Calculated properties

Task: estimate the r2SCAN+rVV10 result for the reaction MoO2Br2 → MoOBr2* + O* on bare C54-TiSi2(001) (1.57 nm² cell) (remark: not checked against measurements; other bonds change too; the slab has a lower form).
Answer: reaction energy from the separated reactants to the adsorbed products -5.80 eV

Task: estimate the rev-vdW-DF2 result for CH$_{2}$CHCHC* → CHCHCHC* + H* on the Si-terminated tetragonal WSi$_{2}$(112) surface (remark: not checked against measurements; the surface itself rearranges).
Answer: reaction energy with each species adsorbed separately 0.26 eV